Simulation summary

Within r2SCAN meta-GGA, hexagonal NdRhSn (P6̄2m) is found to have a majority-minus-minority spin polarisation of the current of 0.00 %, a lowest intraband plasma frequency over all polarization directions of 2.67 eV, a ħω_p (largest principal component) of 3.30 eV, a ρλ product of 19.8 10⁻¹⁶ Ω m², a ρ0λ along the optimal transport axis of 15.2 10⁻¹⁶ Ω m² and a resistivity times electron mean free path along the axis where the product is largest of 23.4 10⁻¹⁶ Ω m².
tetragonal Mg₃Sb₂ (I4̄2d) was studied in r²SCAN+rVV10, where its computed energy band gap equals 1.46 eV. Experiment gives Mg3Sb2 (α, P-3m1) a band gap of 0.82 eV (298 K).
tetragonal ordered Mg₀.₂Cd₀.₈Se (I4̄) was studied in perturbation theory (r²SCAN), where its electronic relative permittivity εel provided to AMSET equals 5.9.
Within r²SCAN+rVV10, the (10-10) surface of Bi2PTe3I3 (P31m) is found to have an E_surf of 0.47 J/m².
cubic SmBi (Fm3̄m) was studied in r2SCAN meta-GGA, where its electrical resistivity due to phonon scattering at 300 K in the direction of highest conductivity, calculated with r²SCAN equals 25.80 micro-ohm cm, its r2SCAN electrical resistivity anisotropy ratio (max/min) equals 1.00, its phonon contribution to the resistivity at 77 K (Ziman formula, r2SCAN meta-GGA) equals 5.03 micro-ohm cm, its temperature coefficient of the phonon-limited resistivity at 300 K in r2SCAN equals 0.347 % per K, its Drude momentum relaxation time at T = 300 K calculated with r²SCAN equals 37.7 fs and its plasma energy ħω_p (r2SCAN) equals 2.24 eV.
Within r²SCAN+rVV10, tetragonal LiGa₂AsSe₂ (I4̄m2) is found to have a compression modulus of 50 GPa.
Within r²SCAN, from the optical spectrum, triclinic Nb₂ON₂F (P1̄) is found to have an ωp,intra of 2.41 eV.
Within r2SCAN meta-GGA, rhombohedral CrRh₃O₆ (R3̄) is found to have a compression modulus of 247 GPa.